Computed values

r2SCAN + Boltzmann transport with a constant mean free path run on BSc3Sn [Pm-3m], crystal structure from r2SCAN (remark: not checked against measurements) finished: transverse orbital magnetoresistance Δρ/ρ (averaged over three axes, with field times mean free path at 100 T nm) = 7.6 %, transverse orbital magnetoresistance Δρ/ρ (averaged over three axes, with field times mean free path at 1000 T nm) = 160 %, longitudinal orbital magnetoresistance Δρ/ρ (averaged over three axes, with field times mean free path at 100 T nm) = 4.2 %, longitudinal orbital magnetoresistance Δρ/ρ (averaged over three axes, with field times mean free path at 1000 T nm) = 43 %
r2SCAN+SOC + Boltzmann transport with a constant mean free path run on Td-tantalum iridium tetratelluride, relaxed using the r2SCAN functional, a the shortest axis and c the longest (remark: not checked against measurements; without dispersion, so weakly bound layers or chains may lie too far apart; its Fermi surface is small, so slight doping could change this greatly) finished: transverse orbital magnetoresistance Δρ/ρ (averaged over three axes, with field times mean free path at 100 T nm) = 8.1 %, transverse orbital magnetoresistance Δρ/ρ (averaged over three axes, with field times mean free path at 1000 T nm) = 180 %, longitudinal orbital magnetoresistance Δρ/ρ (averaged over three axes, with field times mean free path at 100 T nm) = 2.7 %, longitudinal orbital magnetoresistance Δρ/ρ (averaged over three axes, with field times mean free path at 1000 T nm) = 18 %
HSE06 + Boltzmann transport with a constant mean free path run on GeHfRh [P-62m], crystal structure from r2SCAN (remark: not checked against measurements) finished: transverse orbital magnetoresistance Δρ/ρ (averaged over three axes, with field times mean free path at 100 T nm) = 1.5 %, transverse orbital magnetoresistance Δρ/ρ (averaged over three axes, with field times mean free path at 1000 T nm) = 54 %, longitudinal orbital magnetoresistance Δρ/ρ (averaged over three axes, with field times mean free path at 100 T nm) = 0.70 %, longitudinal orbital magnetoresistance Δρ/ρ (averaged over three axes, with field times mean free path at 1000 T nm) = 18 %
r2SCAN + Boltzmann transport with a constant mean free path run on Cu3Au-type InZr3, crystal structure from r2SCAN (remark: not checked against measurements) finished: transverse orbital magnetoresistance Δρ/ρ (averaged over three axes, with field times mean free path at 100 T nm) = 1.6 %, transverse orbital magnetoresistance Δρ/ρ (averaged over three axes, with field times mean free path at 1000 T nm) = 31 %, longitudinal orbital magnetoresistance Δρ/ρ (averaged over three axes, with field times mean free path at 100 T nm) = 0.79 %, longitudinal orbital magnetoresistance Δρ/ρ (averaged over three axes, with field times mean free path at 1000 T nm) = 11 %
HSE06 + Boltzmann transport with a constant mean free path run on Au3GeSr [P4/nmm], crystal structure from r2SCAN (remark: not checked against measurements) finished: transverse orbital magnetoresistance Δρ/ρ (averaged over three axes, with field times mean free path at 100 T nm) = 2.1 %, transverse orbital magnetoresistance Δρ/ρ (averaged over three axes, with field times mean free path at 1000 T nm) = 51 %, longitudinal orbital magnetoresistance Δρ/ρ (averaged over three axes, with field times mean free path at 100 T nm) = 0.99 %, longitudinal orbital magnetoresistance Δρ/ρ (averaged over three axes, with field times mean free path at 1000 T nm) = 22 %
r2SCAN + Boltzmann transport with a constant mean free path run on AuCu3-type YIn3 [Pm-3m], r2SCAN structure (remark: not checked against measurements) finished: transverse orbital magnetoresistance Δρ/ρ (averaged over three axes, with field times mean free path at 100 T nm) = 1.6 %, transverse orbital magnetoresistance Δρ/ρ (averaged over three axes, with field times mean free path at 1000 T nm) = 37 %, longitudinal orbital magnetoresistance Δρ/ρ (averaged over three axes, with field times mean free path at 100 T nm) = 1.2 %, longitudinal orbital magnetoresistance Δρ/ρ (averaged over three axes, with field times mean free path at 1000 T nm) = 22 %
HSE06 + Boltzmann transport with a constant mean free path run on LaNb2O7Rb2 [Cmcm], r2SCAN-optimized geometry, lattice parameters a > b > c (remark: not checked against measurements) finished: transverse orbital magnetoresistance Δρ/ρ (averaged over three axes, with field times mean free path at 100 T nm) = 0.49 %, transverse orbital magnetoresistance Δρ/ρ (averaged over three axes, with field times mean free path at 1000 T nm) = 30 %, longitudinal orbital magnetoresistance Δρ/ρ (averaged over three axes, with field times mean free path at 100 T nm) = 0.046 %, longitudinal orbital magnetoresistance Δρ/ρ (averaged over three axes, with field times mean free path at 1000 T nm) = 1.3 %
r2SCAN + Boltzmann transport with a constant mean free path run on C15 HfW2, crystal structure from r2SCAN (remark: not checked against measurements) finished: transverse orbital magnetoresistance Δρ/ρ (averaged over three axes, with field times mean free path at 100 T nm) = 0.76 %, transverse orbital magnetoresistance Δρ/ρ (averaged over three axes, with field times mean free path at 1000 T nm) = 26 %, longitudinal orbital magnetoresistance Δρ/ρ (averaged over three axes, with field times mean free path at 100 T nm) = 0.11 %, longitudinal orbital magnetoresistance Δρ/ρ (averaged over three axes, with field times mean free path at 1000 T nm) = 4.0 %
PBEsol + Boltzmann transport with a constant mean free path run on orthorhombic osmium diboride, r2SCAN-optimized geometry with lattice parameters a < c < b (remark: not checked against measurements) finished: transverse orbital magnetoresistance Δρ/ρ (averaged over three axes, with field times mean free path at 100 T nm) = 0.68 %, transverse orbital magnetoresistance Δρ/ρ (averaged over three axes, with field times mean free path at 1000 T nm) = 25 %, longitudinal orbital magnetoresistance Δρ/ρ (averaged over three axes, with field times mean free path at 100 T nm) = 0.18 %, longitudinal orbital magnetoresistance Δρ/ρ (averaged over three axes, with field times mean free path at 1000 T nm) = 6.4 %
PBEsol + Boltzmann transport with a constant mean free path run on NbNiSi [Pnma], r2SCAN structure, axes b < a < c (remark: not checked against measurements) finished: transverse orbital magnetoresistance Δρ/ρ (averaged over three axes, with field times mean free path at 100 T nm) = 2.4 %, transverse orbital magnetoresistance Δρ/ρ (averaged over three axes, with field times mean free path at 1000 T nm) = 52 %, longitudinal orbital magnetoresistance Δρ/ρ (averaged over three axes, with field times mean free path at 100 T nm) = 1.4 %, longitudinal orbital magnetoresistance Δρ/ρ (averaged over three axes, with field times mean free path at 1000 T nm) = 26 %
r2SCAN+SOC + Boltzmann transport with a constant mean free path run on Ge2Ir3La [P6/mmm], crystal structure from r2SCAN (remark: not checked against measurements) finished: transverse orbital magnetoresistance Δρ/ρ (averaged over three axes, with field times mean free path at 100 T nm) = 1.3 %, transverse orbital magnetoresistance Δρ/ρ (averaged over three axes, with field times mean free path at 1000 T nm) = 25 %, longitudinal orbital magnetoresistance Δρ/ρ (averaged over three axes, with field times mean free path at 100 T nm) = 0.51 %, longitudinal orbital magnetoresistance Δρ/ρ (averaged over three axes, with field times mean free path at 1000 T nm) = 10 %
r2SCAN + Boltzmann transport with a constant mean free path run on N5Ta4 [I4/m], crystal structure from r2SCAN (remark: not checked against measurements) finished: transverse orbital magnetoresistance Δρ/ρ (averaged over three axes, with field times mean free path at 100 T nm) = 0.75 %, transverse orbital magnetoresistance Δρ/ρ (averaged over three axes, with field times mean free path at 1000 T nm) = 28 %, longitudinal orbital magnetoresistance Δρ/ρ (averaged over three axes, with field times mean free path at 100 T nm) = 0.15 %, longitudinal orbital magnetoresistance Δρ/ρ (averaged over three axes, with field times mean free path at 1000 T nm) = 4.4 %
PBEsol + Boltzmann transport with a constant mean free path run on Ga6LaPd [P4/mmm], crystal structure from r2SCAN (remark: not checked against measurements) finished: transverse orbital magnetoresistance Δρ/ρ (averaged over three axes, with field times mean free path at 100 T nm) = 4.7 %, transverse orbital magnetoresistance Δρ/ρ (averaged over three axes, with field times mean free path at 1000 T nm) = 91 %, longitudinal orbital magnetoresistance Δρ/ρ (averaged over three axes, with field times mean free path at 100 T nm) = 2.3 %, longitudinal orbital magnetoresistance Δρ/ρ (averaged over three axes, with field times mean free path at 1000 T nm) = 27 %
PBEsol + Boltzmann transport with a constant mean free path run on Al13Os4 [C2/m], r2SCAN-relaxed structure, b < c < a (remark: not checked against measurements) finished: transverse orbital magnetoresistance Δρ/ρ (averaged over three axes, with field times mean free path at 100 T nm) = 1.8 %, transverse orbital magnetoresistance Δρ/ρ (averaged over three axes, with field times mean free path at 1000 T nm) = 45 %, longitudinal orbital magnetoresistance Δρ/ρ (averaged over three axes, with field times mean free path at 100 T nm) = 0.95 %, longitudinal orbital magnetoresistance Δρ/ρ (averaged over three axes, with field times mean free path at 1000 T nm) = 20 %
r2SCAN + Boltzmann transport with a constant mean free path run on Au2P2Pb [Cmcm], r2SCAN-optimized geometry with lattice parameters a < c < b (remark: not checked against measurements) finished: transverse orbital magnetoresistance Δρ/ρ (averaged over three axes, with field times mean free path at 100 T nm) = 1.7 %, transverse orbital magnetoresistance Δρ/ρ (averaged over three axes, with field times mean free path at 1000 T nm) = 39 %, longitudinal orbital magnetoresistance Δρ/ρ (averaged over three axes, with field times mean free path at 100 T nm) = 0.68 %, longitudinal orbital magnetoresistance Δρ/ρ (averaged over three axes, with field times mean free path at 1000 T nm) = 12 %
r2SCAN+SOC + Boltzmann transport with a constant mean free path run on ZrCu2P2 [P-3m1], r2SCAN structure (remark: not checked against measurements) finished: transverse orbital magnetoresistance Δρ/ρ (averaged over three axes, with field times mean free path at 100 T nm) = 2.5 %, transverse orbital magnetoresistance Δρ/ρ (averaged over three axes, with field times mean free path at 1000 T nm) = 87 %, longitudinal orbital magnetoresistance Δρ/ρ (averaged over three axes, with field times mean free path at 100 T nm) = 1.1 %, longitudinal orbital magnetoresistance Δρ/ρ (averaged over three axes, with field times mean free path at 1000 T nm) = 31 %
LAK + Boltzmann transport with a constant mean free path run on MgSr [Pm-3m], crystal structure from r2SCAN (remark: not checked against measurements) finished: transverse orbital magnetoresistance Δρ/ρ (averaged over three axes, with field times mean free path at 100 T nm) = 1.8 %, transverse orbital magnetoresistance Δρ/ρ (averaged over three axes, with field times mean free path at 1000 T nm) = 33 %, longitudinal orbital magnetoresistance Δρ/ρ (averaged over three axes, with field times mean free path at 100 T nm) = 0.38 %, longitudinal orbital magnetoresistance Δρ/ρ (averaged over three axes, with field times mean free path at 1000 T nm) = 5.7 %
HSE06 + Boltzmann transport with a constant mean free path run on Ca3Tl5 [Cmcm], r2SCAN structure, axes b < a < c (remark: not checked against measurements) finished: transverse orbital magnetoresistance Δρ/ρ (averaged over three axes, with field times mean free path at 100 T nm) = 4.5 %, transverse orbital magnetoresistance Δρ/ρ (averaged over three axes, with field times mean free path at 1000 T nm) = 77 %, longitudinal orbital magnetoresistance Δρ/ρ (averaged over three axes, with field times mean free path at 100 T nm) = 2.2 %, longitudinal orbital magnetoresistance Δρ/ρ (averaged over three axes, with field times mean free path at 1000 T nm) = 28 %
r2SCAN + Boltzmann transport with a constant mean free path run on antiperovskite Sc3AlC [Pm-3m], r2SCAN structure (remark: not checked against measurements; its Fermi surface is small, so slight doping could change this greatly) finished: transverse orbital magnetoresistance Δρ/ρ (averaged over three axes, with field times mean free path at 100 T nm) = 4.7 %, transverse orbital magnetoresistance Δρ/ρ (averaged over three axes, with field times mean free path at 1000 T nm) = 160 %, longitudinal orbital magnetoresistance Δρ/ρ (averaged over three axes, with field times mean free path at 100 T nm) = 1.0 %, longitudinal orbital magnetoresistance Δρ/ρ (averaged over three axes, with field times mean free path at 1000 T nm) = 10 %
PBEsol + Boltzmann transport with a constant mean free path run on skutterudite LaOs4P12, crystal structure from r2SCAN (remark: not checked against measurements) finished: transverse orbital magnetoresistance Δρ/ρ (averaged over three axes, with field times mean free path at 100 T nm) = 0.90 %, transverse orbital magnetoresistance Δρ/ρ (averaged over three axes, with field times mean free path at 1000 T nm) = 33 %, longitudinal orbital magnetoresistance Δρ/ρ (averaged over three axes, with field times mean free path at 100 T nm) = 0.50 %, longitudinal orbital magnetoresistance Δρ/ρ (averaged over three axes, with field times mean free path at 1000 T nm) = 21 %
LAK + Boltzmann transport with a constant mean free path run on NiCo2S4 [Fd-3m], r2SCAN structure (remark: not checked against measurements) finished: transverse orbital magnetoresistance Δρ/ρ (averaged over three axes, with field times mean free path at 100 T nm) = 2.5 %, transverse orbital magnetoresistance Δρ/ρ (averaged over three axes, with field times mean free path at 1000 T nm) = 41 %, longitudinal orbital magnetoresistance Δρ/ρ (averaged over three axes, with field times mean free path at 100 T nm) = 0.68 %, longitudinal orbital magnetoresistance Δρ/ρ (averaged over three axes, with field times mean free path at 1000 T nm) = 9.5 %
HSE06 + Boltzmann transport with a constant mean free path run on GeHfMo [Pnma], geometry optimized at the r²SCAN level, axis convention b < a < c (remark: not checked against measurements) finished: transverse orbital magnetoresistance Δρ/ρ (averaged over three axes, with field times mean free path at 100 T nm) = 2.7 %, transverse orbital magnetoresistance Δρ/ρ (averaged over three axes, with field times mean free path at 1000 T nm) = 75 %, longitudinal orbital magnetoresistance Δρ/ρ (averaged over three axes, with field times mean free path at 100 T nm) = 1.1 %, longitudinal orbital magnetoresistance Δρ/ρ (averaged over three axes, with field times mean free path at 1000 T nm) = 21 %
PBEsol + Boltzmann transport with a constant mean free path run on Be2Zr [P6/mmm], crystal structure from r2SCAN (remark: not checked against measurements; the lattice has imaginary phonons at 295 K in one or more functionals) finished: transverse orbital magnetoresistance Δρ/ρ (averaged over three axes, with field times mean free path at 100 T nm) = 0.28 %, transverse orbital magnetoresistance Δρ/ρ (averaged over three axes, with field times mean free path at 1000 T nm) = 13 %, longitudinal orbital magnetoresistance Δρ/ρ (averaged over three axes, with field times mean free path at 100 T nm) = 0.10 %, longitudinal orbital magnetoresistance Δρ/ρ (averaged over three axes, with field times mean free path at 1000 T nm) = 4.5 %
HSE06 + Boltzmann transport with a constant mean free path run on CoGe2Y [Cmcm], structure optimized with r2SCAN, axes chosen so that b > a > c (remark: not checked against measurements) finished: transverse orbital magnetoresistance Δρ/ρ (averaged over three axes, with field times mean free path at 100 T nm) = 1.3 %, transverse orbital magnetoresistance Δρ/ρ (averaged over three axes, with field times mean free path at 1000 T nm) = 37 %, longitudinal orbital magnetoresistance Δρ/ρ (averaged over three axes, with field times mean free path at 100 T nm) = 0.65 %, longitudinal orbital magnetoresistance Δρ/ρ (averaged over three axes, with field times mean free path at 1000 T nm) = 18 %